DFT results

## Ba2CmMoO6 in P-1, #2
r2SCAN+U results
mean Ba Bader volume: 23.1 Å³
⟨V_Bader⟩(Cm): 16.3 Å³
mean Mo Bader volume: 9.3 Å³
mean O Bader volume: 13.8 Å³